compound; system; functional; remark; result
polar o-ZrO₂ with 3.12% of the cations replaced by Ca and 1.56% of the O sites left vacant as compensation; (111) film, equibiaxial strain -3%, one SQS realization, cell contents Zr₃₁CaO₆₃; r²SCAN+rVV10; -; "Z*(Ca), mean 2.58 e; Z*(Zr), mean 5.35 e; Z*(O), mean -2.67 e"
t-Hf₀.₅Zr₀.₅O₂:Ca (P42/nmc) with 3.12% Ca on the cation sublattice and 1.56% charge-compensating V_O on the O sublattice; 0% biaxial strain relative to the polar phase's (001) plane, lowest-energy orientation for this phase, one Zr₁₆Hf₁₅CaO₆₃ SQS cell; r²SCAN+rVV10; -; "Z*(Ca), mean 2.53 e; Z*(Hf), mean 5.25 e; Z*(Zr), mean 5.38 e; Z*(O), mean -2.65 e"
wurtzite-type Al₀.₇₅Sc₀.₂₅N with calcium substituted on 8.33% and titanium on 8.33% of the cation sites; zero pressure, one Al₂₈Sc₁₂Ti₄Ca₄N₄₈ SQS; r²SCAN+rVV10; -; "mean basal-plane Born effective charge of Ca (⊥ c) 2.18 e; average Born effective charge of Ca along the c axis 2.24 e; mean basal-plane Born effective charge of N (⊥ c) -2.79 e; average Born effective charge of N along the c axis -2.96 e"
polar o-HfO₂ with 3.12% of the cations replaced by Ca and 1.56% of the O sites left vacant as compensation; (111) film, equibiaxial strain -1%, one SQS realization, cell contents Hf₃₁CaO₆₃; r²SCAN+rVV10; -; "Z*(Ca), mean 2.56 e; Z*(Hf), mean 5.17 e; Z*(O), mean -2.59 e"
t-Hf₀.₅Zr₀.₅O₂:Ca (P42/nmc) with 6.25% Ca on the cation sublattice and 3.12% charge-compensating V_O on the O sublattice; +2% biaxial strain relative to the polar phase's (111) plane, lowest-energy orientation for this phase, one Hf₁₅Zr₁₅Ca₂O₆₂ SQS cell; r²SCAN+rVV10; the tetragonal cell is distorted, and is tetragonal only on average; "Z*(Ca), mean 2.50 e; Z*(Hf), mean 5.19 e; Z*(Zr), mean 5.31 e; Z*(O), mean -2.62 e"
tetragonal (P42/nmc) Hf0.5Zr0.5O2 with Ca on 6.25% of the cation sites and W on 6.25% of the cation sites; stress-free, one quasi-random Hf14Zr14Ca2W2O64 cell; r²SCAN+rVV10; the tetragonal cell is distorted, and is tetragonal only on average; "Z*(Ca), mean 2.53 e; Z*(Hf), mean 5.32 e; Z*(Zr), mean 5.42 e; Z*(W), mean 6.69 e; Z*(O), mean -2.64 e"
tetragonal (P42/nmc) HfO2 with Ca on 6.25% of the cation sites and compensating vacancies on 3.12% of the O sites; clamped to the polar phase's (111) plane at +2% biaxial strain, in its own lowest orientation, one quasi-random Hf30Ca2O62 cell; r²SCAN+rVV10; the tetragonal cell is distorted, and is tetragonal only on average; "Z*(Ca), mean 2.50 e; Z*(Hf), mean 5.16 e; Z*(O), mean -2.58 e"
Ca-doped m-Hf₀.₂₅Zr₀.₇₅O₂ (P21/c), 3.12 cat% Ca, with 1.56% compensating O vacancies; zero pressure, one Zr₂₄Hf₇CaO₆₃ SQS; r²SCAN+rVV10; -; "Z*(Ca), mean 2.55 e; Z*(Zr), mean 5.24 e; Z*(Hf), mean 5.20 e; Z*(O), mean -2.62 e"
t-HfO₂:Ca (P42/nmc) with 3.12% Ca on the cation sublattice and 1.56% charge-compensating V_O on the O sublattice; zero pressure, one Hf₃₁CaO₆₃ SQS; r²SCAN+rVV10; -; "Z*(Ca), mean 2.54 e; Z*(Hf), mean 5.24 e; Z*(O), mean -2.62 e"
tetragonal (P42/nmc) ZrO2 with Ca on 3.12% of the cation sites, compensating vacancies on 1.56% of the O sites and uncompensated vacancies on 1.56% of the O sites; stress-free, one quasi-random Zr31CaO62 cell; r²SCAN+rVV10; -; "Z*(Ca), mean 2.54 e; Z*(Zr), mean 5.37 e; Z*(O), mean -2.73 e"
polar o-ZrO₂ with 3.12% of the cations replaced by Ca and 1.56% of the O sites left vacant as compensation; zero pressure, one Zr₃₁CaO₆₃ SQS; r²SCAN+rVV10; -; "Z*(Ca), mean 2.55 e; Z*(Zr), mean 5.34 e; Z*(O), mean -2.67 e"